Simulation summary

Within HSE12s, a (001)-oriented surface of TlKCl4 in I41/a (11.3 Å film) is found to have an electron affinity (EA) of 4.67 eV.
Within r2SCAN, the (010) surface of Mg2Zn2S3Te in Cm (10.0 Å film) is found to have an electron affinity (EA) of 3.09 eV.
Within r2SCAN+SOC, a (11-20)-oriented surface of TiW2SiC4 in P3m1 (8.0 Å film) is found to have an electron affinity (EA) of 4.39 eV.
Within r2SCAN, a (100)-oriented surface of tetragonal AgCsCl2 (12.4 Å film) is found to have an electron affinity (EA) of 2.58 eV.
Within PBEsol, a (110)-oriented surface of SnCaSr in F-43m (8.2 Å film) is found to have an electron affinity (EA) of 3.23 eV.
Within r2SCAN, a (11-20)-oriented surface of AlGaSe3 in R3c (6.4 Å film) (remark: doubtful: the cells may differ in a second way, such as a distortion that only some of them made, so their differences needn't come from the stated change) is found to have an electron affinity (EA) of 4.72 eV.
The (11-20) surface of RbLaS2 in R-3m (8.5 Å film) was studied in HSE06, where its electron affinity (EA) equals 1.46 eV.
A (100)-oriented surface of Ruddlesden-Popper ZrBa2O4 (10.4 Å film) was studied in HSE06, where its electron affinity (EA) equals 0.90 eV.
Within r2SCAN+rVV10, the (001) surface of CaMgGe in P4/nmm (14.6 Å film) is found to have an electron affinity (EA) of 1.86 eV.
A (100)-oriented surface of disodium cyanamide in C2/m (7.1 Å film) was studied in sX-LDA, where its electron affinity (EA) equals 1.95 eV.
Within mTASK, a two-dimensional (2D) nanosheet of Zr2HfS3Se3 (remark: doubtful) is found to have an electron affinity (EA) of 4.50 eV.
Within rVV10, a two-dimensional (2D) nanosheet of MgCaP2Se6 in R3 (2 layers) is found to have an electron affinity (EA) of 4.29 eV.
Within HSE06, a (110)-oriented surface of Hf3Ca2O8 in C2/m (16.4 Å film) (remark: doubtful: the run may have ended in a false, metastable or unconverged electronic or spin state) is found to have an electron affinity (EA) of 1.67 eV.
Within r2SCAN, the (010) surface of ZnTiO3 in Cmc21 (13.7 Å film) is found to have an electron affinity (EA) of 3.73 eV.
A (11-20)-oriented surface of ZnCd4SeTe4 in R3m (4.5 Å film) was studied in HSE06, where its electron affinity (EA) equals 3.19 eV.
A (11-20)-oriented surface of SrKSb in P63/mmc (11.5 Å film) was studied in r2SCAN, where its electron affinity (EA) equals 2.33 eV.